SiO$_2$ (amorphous, 4.1 surface OH per nm²), C atom (bonded to 2 H, N and C; C-N 1.50 Å, C-C 1.52 Å) of intact adsorbed Hf(NEtMe)4, adsorbed at an areal density of 0.69/nm² by r2SCAN on r2SCAN+rVV10 geometries (remark: one small patch, and a learned potential made the glass; the surface is metastable, as it has a lower form; at best metastable, as a reacted form is lower) -> ground-state partial charge on C from Bader analysis 0.29 e, q$_{Bader}$(C) with the core hole (hole charge included) -0.78 e, change in adsorbate Bader electron population from the ground state to the core-hole state (overestimates electron transfer) 0.09
pristine ruthenium (0001) substrate, C atom (bonded to H, N and 2 C; C-N 1.48 Å, C-C 1.52 to 1.53 Å) of intact adsorbed SiH3(NiPr2), adsorbed at an areal density of 0.99/nm² by r2SCAN on r2SCAN+rVV10 geometries (remark: at best metastable, as a reacted form is lower) -> ground-state partial charge on C from Bader analysis 0.37 e, q$_{Bader}$(C) with the core hole (hole charge included) -0.71 e, change in adsorbate Bader electron population from the ground state to the core-hole state (overestimates electron transfer) 0.42
Mo(110) slab with a p(2×1) array of O adatoms in threefold-coordinated hollows (½ monolayer), C atom (bonded to 3 H and Hf) of intact adsorbed HfCp2Me2, adsorbed at an areal density of 0.89/nm² by r2SCAN on r2SCAN+rVV10 geometries (remark: at best metastable, as a reacted form is lower; the hole is probably overscreened in this small cell) -> q$_{Bader}$(C) with the core hole (hole charge included) -1.22 e, change in adsorbate Bader electron population from the ground state to the core-hole state (overestimates electron transfer) 0.61
hydrogen-passivated Si(100)-2×1 surface with a single H on every dimer atom, C atom (in C3H6O2; bonded to 2 O and C, and to Si of the surface) of reacted EtCOOH (inserted into a surface Si-Si bond), adsorbed at an areal density of 0.85/nm² by r2SCAN on r2SCAN+rVV10 geometries (remark: other products may be lower) -> ground-state partial charge on C from Bader analysis 0.48 e, q$_{Bader}$(C) with the core hole (hole charge included) -0.24 e, change in adsorbate Bader electron population from the ground state to the core-hole state (overestimates electron transfer) 0.35